First-principles data

amorphous InGaZnO4 with 6.9 OH/nm², band of the Mo-O stretch of O bonded to Ga and Mo (the lower in wavenumber of 2 such; one mode per cell) at the reacting site after the step O-MoO2Cl* + H2O → O-MoO2(OH)* + HCl (earlier: MoO2Cl2 binds at O-H and loses Cl as HCl), slab model with a cell area of 1.2 nm² / rev-vdW-DF2 (remark: one small patch, and a learned potential made the glass; the product may have lower forms) / mean length of the stretching bonds 1.834 Å
(0001) face of beta-Si3N4 carrying 6.0 NH2 sites and 6.0 NH sites per nm², band of the Mo-N stretch of N bonded to Mo and Si (mixed with the Si-N stretch of N bonded to Mo and Si; twist of NH2 bonded to two Si; one mode per cell) at the reacting site before the step N-MoF5* + NH3 → N-MoF4(NH2)* + HF (earlier: MoF6 binds at N-H and loses F as HF; one surface proton had also moved), slab model with a cell area of 1.5 nm² / r²SCAN+rVV10 / mean length of the stretching bonds 1.768 Å / Cartesian force constant between the bond's two atoms (along the bond) 31.6 eV/Å² / share of the named motion in the band 36 %
α-cristobalite SiO2(101) with 4.9 single silanols per nm², band of the O-H stretch of OH bonded to In (one mode per cell) at the reacting site after the step In-O-H* + HfCl4 → In-O-HfCl3* + HCl (earlier: InMe3 binds at O-H and loses Me as CH4, then H2O replaces the grafted group's Me with OH, releasing CH4 (twice)), 1.6 nm² cell / DFT (PBEsol) (remark: another conformer than in r2SCAN+rVV10; the product may have lower forms) / mean length of the stretching bonds 0.972 Å
bare Mo(110), band of the Si-Cl stretch of Cl bonded to Si (mixed with the symmetric Mo-Si stretch of Si bonded to Cl and three Mo; one mode per cell) at the reacting site after the step SiH2Cl2 → SiH2Cl* + Cl*, 1.1 nm² cell / rev-vdW-DF2 (remark: the product may have lower forms) / mean length of the stretching bonds 2.071 Å
bare (-111) surface of monoclinic HfO2, band of the symmetric N-C stretch of CH3 bonded to N (the lower in wavenumber of 2 such; one mode per cell) at the reacting site after the step SiMe2(NMe2)2 → SiMe2(NMe2)* + NMe2*, slab model with a cell area of 1.3 nm² / DFT (PBEsol) (remark: the product may have lower forms) / mean length of the stretching bonds 1.472 Å
bare ruthenium (0001) substrate, band of the C-H stretch of CH3 bonded to N (the lower in wavenumber of 2 such; 2 modes per cell) at the reacting site before the step NMe2* → NMe* + CH3* (earlier: NMe2 is adsorbed alone), slab model with a cell area of 1.0 nm² / rev-vdW-DF2 / mean length of the stretching bonds 1.121 Å
surface-hydroxylated α-Al2O3(0001) with bridge-bonded OH at an areal density of 15.3 nm⁻², band of the C-C stretch of CH bonded to two C and Ru (mixed with the bend of CH bonded to two C and Ru; the lower in wavenumber of 2 such; 2 modes per cell) at the reacting site after the step O-H* + Ru(EtCp)2 → O-Ru(EtCp)* + EtCpH, slab model with a cell area of 1.4 nm² / DFT (PBEsol) (remark: the product may have lower forms) / mean length of the stretching bonds 1.441 Å